Computed values

When the band of the O-H stretch of hydrogen-bonded OH bonded to Si (the lower in wavenumber of 2 such; one mode per cell) at the reacting site before the step O-H* + SiH3(NiPr2) → O-SiH3* + HNiPr2 on a-SiO₂ (4.1 OH/nm²) (1.5 nm² cell) is calculated with r²SCAN+rVV10 (remark: such values missed their lab check in r2SCAN+rVV10; one small patch, and a learned potential made the glass; rough for a hydrogen-bonded group), the anharmonic wavenumber ν̃_anh (Morse approximation) is 3277 cm^-1. We ran r²SCAN+rVV10//rev-vdW-DF2 on the loss of one H atom from adsorbed SiH₂Cl to the Ru(0001) surface, leaving SiHCl* and H* (remark: not checked against measurements) and found that its reaction energy relative to isolated adsorbed species, without coadsorbate interactions is -0.18 eV. When CHCCH* → CHC* + CH* on Cu(111) is calculated with r²SCAN+rVV10//rev-vdW-DF2 (remark: not checked against measurements), the reaction energy relative to isolated adsorbed species, without coadsorbate interactions is 0.97 eV. We ran HSE06 (relaxed in HSE06) on nitrogen substituting for oxygen in amorphous indium gallium zinc oxide (In:Ga:Zn = 1:1:2) (at an O site originally bonded to Ga at 1.86 Å, Ga at 1.88 Å, Zn at 1.99 Å) (remark: a learned potential made the glass; not checked against measurements, and a related check on crystals missed; the RPA puts such levels lower in energy; one site in one model; includes a lasting rearrangement of the glass) and found that its (+/-) charge transition level below the CBM is 1.22 eV. When an ordered monolayer of the thiol C12H10S (R-SH → RS* + H*, R = biphenyl-4-yl, H* on a surface anion) on bare m-HfO₂(1̄11) surface (4.58 molecules per nm², 2 per cell) is calculated with BEEF-vdW on rev-vdW-DF2 geometries (remark: not checked against measurements; protons moved, so the layer isn't quite the equation's product), the energy of reaction per attached molecule starting from the unfunctionalised substrate and the gas (negative if downhill) is -1.00 eV. When the 13 O atoms (those within 4 Å of the defect) at an O vacancy (charge +2; the missing O was bonded to 1 In, 1 Ga and 1 Zn; nearest metals In at 2.1 Å, Zn at 2.2 Å, Ga at 2.4 Å, Zn at 2.9 Å and Zn at 3.0 Å) in amorphous InGaZnO4 is calculated with r2SCAN (remark: not checked against measurements; a learned potential made the glass; without the cell's charged background, about 0.2 eV higher per unit of positive charge), the site-averaged initial-state O 1s CLBE shift relative to the same sites without the defect is 0.02 eV. When a C atom (bonded to 3 H and Si; C-Si 1.86 Å) of intact adsorbed SiMe3(OMe) on bare α-Al₂O₃ (0001) substrate (coverage 0.73 per nm²) is calculated with r²SCAN ΔSCF on r²SCAN+rVV10 geometries (remark: its lab check passed, but had no case like this; at best metastable, as a reacted form is lower), the C 1s binding energy (referenced to the vacuum level of the adsorbate-free surface, calibrated to one measured line) is 290.19 eV. We ran r2SCAN on AlAs (aluminum arsenide) (space group F4̄3m) (in shear on (111) along [1-10], other stresses relaxed) and found that its true stress in shear at 21% strain is 6.15 GPa, its true stress in shear at 24.5% strain is 6.75 GPa, its true stress in shear at 28% strain is 7.24 GPa, its true stress in shear at 31.5% strain is 7.56 GPa, its true stress in shear at 35% strain is 7.64 GPa and its true stress in shear at 38.5% strain is 7.38 GPa. We ran HSE06 ΔSCF on r²SCAN geometries on C substituting for O adjacent to an O vacancy defect (C_O–v_O) in beta-gallium(III) oxide (space group C2/m) (charge +2, on the O site with 4 Ga at 1.87 to 2.08 Å and the O site with 3 Ga at 1.84 to 1.94 Å, atom: C with 1 O at 1.57 Å and 3 Ga at 1.94 to 2.00 Å, part of the defect) (remark: such values missed their lab check) and found that its C 1s BE shift referenced to the C_i defect with charge +4 is -7.76 eV. We ran rev-vdW-DF2 on Cl in place of one Si atom 4.2 Å below the Ru/Si-terminated CsCl-type RuSi(110) surface and found that its Cl height above the topmost atoms of the clean surface is -4.13 Å, its off-center displacement of Cl is 0.08 Å, its nearest-neighbor Cl–Ru distance is 2.46 Å, its nearest-neighbor Cl–Si distance is 2.96 Å, its Bader charge on Cl is -0.43 e and its Δr_max (host atoms) is 0.08 Å. We ran r2SCAN on an H-occupied O vacancy in amorphous In-Zn oxide with In:Zn = 1:5 (charge -1, with H bonded to Zn at 1.85 Å, In at 1.87 Å, In at 2.45 Å, and 2.57 Å from the nearest O) (remark: a learned potential made the glass; this method's wavenumbers just missed their lab check) and found that its highest H vibrational frequency in the harmonic approximation is 1396 cm^-1 and its Bader charge of H is -0.49 e. We ran r²SCAN on HSE06 geometries on C substituting for Si adjacent to O at an interstitial site (C_Si–Oᵢ) in beta-silicon nitride (charge -1, spin 1/2, about C1 symmetry, nucleus: C with 1 O at 1.22 Å and 2 N at 1.42 to 1.43 Å, part of the defect, 3.2 Å from the atom with the most spin) (remark: this charge is never the stable one) and found that its atomic spin population (Voronoi partitioning) is -0.001 electrons. When one HCl molecule in H₁₂Si₁₀₈ model of a-Si:H with 10% H (at one cell's lowest site, centred 2.38 Å from the nearest atom of the undisturbed glass, closest contact H to Si 2.23 Å, at rest) is calculated with r²SCAN+rVV10 (remark: a learned potential made the glass; for the intact gas, which may also react with the glass), the harmonic wavenumber ν̃ of the highest-frequency guest mode in a rigid glass matrix is 2000 cm^-1, the harmonic wavenumber ν̃ of the 2nd highest guest mode in a rigid glass matrix is 550 cm^-1, the ω_harm of the guest (3rd highest mode, fixed host) is 460 cm^-1, the 4th highest guest harmonic frequency in the frozen-host approximation is 160 cm^-1, the 5th highest guest harmonic frequency in the frozen-host approximation is 100 cm^-1 and the 6th highest guest harmonic frequency in the frozen-host approximation is 60 cm^-1. When the loss of one H atom from adsorbed CH₃N(C)CH₂C(CH₂)O to the Ni(111) surface, leaving CH₃N(C)CH₂C(CH)O* and H* is calculated with harmonic transition-state theory on optB88-vdW//rev-vdW-DF2 (remark: the same calculation in rev-vdW-DF2 missed its lab check on barriers), the log10(kf/s⁻¹) at 200 °C is 7.2, the log10(kf/s⁻¹) at 300 °C is 8.2, the log10(kf/s⁻¹) at 400 °C is 9.0 and the log10 of the site-normalized backward rate constant in s⁻¹ at unit coverages, 300 °C is 8.3. We ran ωB97X-D3(BJ) on gaseous AlMe2(NH2)⁻ (doublet, anion of: amidodimethylaluminium) (remark: more diffuse functions might bind the anion more; the ion is at best metastable) and found that its ZPE correction is 2.585 eV. We ran r2SCAN on an O atom (bonded to 3 Ga; 3.19 Å from the defect) at interstitial H (charge -1; as H on metal; nearest metals Ga at 1.6 Å, Zn at 1.9 Å, Ga at 2.5 Å, Zn at 3.2 Å and Zn at 3.5 Å) in amorphous indium gallium zinc oxide with an atomic ratio of In:Ga:Zn = 1:3:6 (remark: such values missed their lab check; a learned potential made the glass; usually not the lowest form at this charge) and found that its oxygen-17 quadrupolar coupling C_Q is 5.23 MHz and its asymmetry parameter of the nuclear quadrupole interaction is 0.71. We ran r²SCAN ΔSCF on r²SCAN+rVV10 geometries on a Ga atom (in CH3Ga; bonded to C, and to 4 W of the surface) of reacted GaMe3 (split into CH3Ga (on W) and 2 × CH3 (on W)) on bare (110)-oriented tungsten surface (coverage 0.88 per nm²) (remark: not checked against measurements; other products may be lower) and found that its core-level Ga 2p3/2 binding-energy shift (relative to Ga bonded to 3 C in gaseous GaMe3, after adding the adsorbate-free surface's work function) is -2.49 eV, its initial-state part of the Ga 2p3/2 shift (relative to Ga bonded to 3 C in gaseous GaMe3, after adding the adsorbate-free surface's work function) is 1.08 eV and its final-state (screening) part of the Ga 2p3/2 shift (relative to Ga bonded to 3 C in gaseous GaMe3, after adding the adsorbate-free surface's work function) is -3.57 eV. We ran HSE06 on the F-for-O substitution in a metal-insulator-metal structure of orthorhombic Hf₀.₅Zr₀.₅O₂ with TiN(111) contacts (8.6 Å from the electrode's outer plane at interface 2, in the orthorhombic Hf0.5Zr0.5O2, at a site bonded to 2 Hf + 1 Zr, 6.3×10¹³ per cm²) (remark: one site in one model; run without spin) and found that its Bader electrons gained by the electrode from the defect is 0.12, its nearest-neighbour distance of the F atom (F–Hf) is 2.15 Å and its qB(F), the net Bader charge is -0.83 e. When the gas-phase dissociative electron attachment e⁻ + GeH2(OMe)2 → GeH(OMe)2⁻ + H is calculated with PBE0-D3(BJ)//ωB97X-D3(BJ) (remark: not checked against measurements), the reaction threshold energy from thermochemistry at 0 K is 1.33 eV. When gaseous LiCp (name: (cyclopentadienyl)lithium) is calculated with ωB97M-V//ωB97X-D3(BJ), the cation energy change on optimisation from the neutral molecule's geometry is -0.36 eV. When one Xe atom in borophosphosilicate glass with three B and two P to 14 Si (modelled as Si28B6P4O75) (at one cell's bottleneck, in a ring of 5 Si, 2 B and 7 O atoms, centred 2.01 Å from the nearest atom of the undisturbed glass, closest contact Xe to O 2.71 Å) is calculated with rev-vdW-DF2 on r²SCAN+rVV10 geometries (remark: not checked against measurements; the glass is a bond-switching model; bonds of the glass change; counted from a lower form of the glass), the permeation barrier (highest point on the lowest-barrier path through the glass, relative to the free gas) is 3.45 eV and the migration energy Em (deepest site to the peak of the lowest-barrier path across the glass) is 3.49 eV. When the oxidation by H₂O₂(aq) combined with F⁻ of the germanium-silicon bond in the GeH₂(SiH₃)-SiH₃ cluster used to model SiGe (3 further explicit waters, etchant at 1 mol/L, its parts already together, an alternative to the lowest path found, multistep oxidation) is calculated with PBE0-D3(BJ)/SMD//B3LYP-D4 (remark: this method missed its lab check; ωB97M-V's barriers for Ge and SiGe are far above those from measured etch rates), the maximum Gibbs energy rise from the reactants or any minimum to a later transition state at 25 °C is 91.0 kJ mol⁻¹. When the gas-phase dissociative ionization e⁻ + α-terpinene → C9H13⁺ (SMILES C[CH]C1=CC=C(C)CC1) + CH3 + 2 e⁻ (parent molecule: 1-isopropyl-4-methyl-1,3-cyclohexadiene) is calculated with r²SCAN-D4//ωB97X-D3(BJ), the reaction threshold energy from thermochemistry at 0 K is 8.65 eV. We ran optB88-vdW//rev-vdW-DF2 on CHNH₂* dissociation into NH₂* and CH* on the Co/Si-terminated CoSi(100) surface (remark: the same calculation in rev-vdW-DF2 missed its lab check) and found that its transition-state energy relative to the adsorbed reactant is 1.30 eV.